Simulation summary

* amorphous HfO2 film surface with an areal OH density of 6.7/nm², reaction O-H* + InMe3 → O-InMe2* + CH4 (InMe3 = trimethylindium) at a full inhibitor layer of (dimethylamino)trimethylsilane (bound by SiMe3(NMe2) + H* → SiC3H9* + C2H7N; 2.5 per nm²), 1.19 nm² supercell, gas pressure 10 Pa: transition-state theory on r²SCAN+rVV10 (remark: not checked against measurements; one patch of a glass that a learned potential made; with estimated vibrations) log10 of the net rate per site in s⁻¹ at 150 °C, ignoring competing reactions -0.8, log10 of the net rate per site in s⁻¹ at 250 °C, ignoring competing reactions -1.4, log10 of the net rate per site in s⁻¹ at 350 °C, ignoring competing reactions -1.7
* SiO2 (amorphous, Si-CH3 surface density 4.1/nm²), reaction Ru(PhEt)(Et-chd) → Ru(PhEt)* + Et-chd (Ru(PhEt)(Et-chd) = (1-ethyl-1,4-cyclohexadiene)(ethylbenzene)ruthenium), 1.45 nm² supercell, gas pressure 10 Pa: transition-state theory on r²SCAN+rVV10 (remark: this method missed its lab check on sticking probabilities; a lower path may exist; an upper limit; from a constrained structure, not a true saddle; may include the release of crowding strain; one patch of a glass that a learned potential made; the slab may have a lower form; with estimated vibrations) log10 of the net rate per site in s⁻¹ at 150 °C, ignoring competing reactions -31.6, log10 of the net rate per site in s⁻¹ at 250 °C, ignoring competing reactions -26.3, log10 of the net rate per site in s⁻¹ at 350 °C, ignoring competing reactions -22.7, log10 of the net rate per site in s⁻¹ at 450 °C, ignoring competing reactions -20.1
* bare Cu(111), reaction [C11H19O2]* + Ru(tmm)(CO)3 → [C11H19O2]Ru(tmm)(CO)2* + CO (Ru(tmm)(CO)3 = tricarbonyl(trimethylenemethane)ruthenium) at a full inhibitor layer of 2,2,6,6-tetramethyl-3,5-heptanedione (enol) (bound by Hthd → C11H19O2* + ½ H2; 1.3 per nm²), 1.48 nm² cell, gas at 10 Pa: transition-state theory on optB88-vdW//r²SCAN+rVV10 (remark: not checked against measurements; from a constrained structure, not a true saddle; with estimated vibrations) log10 of the net rate per site in s⁻¹ at 150 °C, ignoring competing reactions -17.2, log10 of the net rate per site in s⁻¹ at 250 °C, ignoring competing reactions -14.1, log10 of the net rate per site in s⁻¹ at 350 °C, ignoring competing reactions -12.0
* clean (110) surface of tungsten, reaction C9H13O3Si* + H2O → SiPh(OMe)3 + OH* at a full inhibitor layer of trimethoxy(phenyl)silane (bound by SiPh(OMe)3 → SiC9H13O3* + ½ H2; 1.3 per nm²), 1.48 nm² supercell, gas pressure 10 Pa: transition-state theory on r²SCAN+rVV10 (remark: this method missed its lab check on layers' densities and losses; a higher saddle may lie on the way; crowded by its periodic images; includes a rearrangement of the surface; some of the layer's molecules broke further as it was packed; the loss may only thin the layer) log10 of the net rate per site in s⁻¹ at 150 °C, ignoring competing reactions -22.0, log10 of the net rate per site in s⁻¹ at 250 °C, ignoring competing reactions -13.5, log10 of the net rate per site in s⁻¹ at 350 °C, ignoring competing reactions -8.1, log10 of the net rate per site in s⁻¹ at 450 °C, ignoring competing reactions -5.5
* clean TiN(100) surface, reaction MoCl5 → MoCl4* + Cl* at a full inhibitor layer of isopropanol (bound by iPrOH → C3H7O* + ½ H2; 5.0 per nm²), 1.78 nm² supercell, gas pressure 10 Pa: transition-state theory on rev-vdW-DF2//r²SCAN+rVV10 (remark: not checked against measurements; a product has no bond to the surface, and might desorb; each molecule is taken to wait as the bound ion; from a constrained structure, not a true saddle; the adsorbed precursor is ionized, so this holds only at about one per cell; the product can fall back, so it assumes a further step that takes 1 s; with estimated vibrations) log10 of the net rate per site in s⁻¹ at 250 °C, ignoring competing reactions -1.8, log10 of the net rate per site in s⁻¹ at 400 °C, ignoring competing reactions -3.2, log10 of the net rate per site in s⁻¹ at 550 °C, ignoring competing reactions -5.3
* clean (0001) surface of ruthenium, reaction Ru(tmm)(CO)3 → Ru(tmm)(CO)2* + CO* (Ru(tmm)(CO)3 = tricarbonyl(trimethylenemethane)ruthenium) at a full inhibitor layer of p-toluidine (bound by toluidine → C7H8N* + ½ H2; 1.9 per nm²), less one molecule per cell,, 1.57 nm² supercell, gas pressure 10 Pa: transition-state theory on rev-vdW-DF2//r²SCAN+rVV10 (remark: not checked against measurements; an unconfirmed saddle; the product can fall back, so it assumes a further step that takes 1 s; with estimated vibrations) log10 of the net rate per site in s⁻¹ at 150 °C, ignoring competing reactions 1.7, log10 of the net rate per site in s⁻¹ at 250 °C, ignoring competing reactions 1.3, log10 of the net rate per site in s⁻¹ at 350 °C, ignoring competing reactions 1.1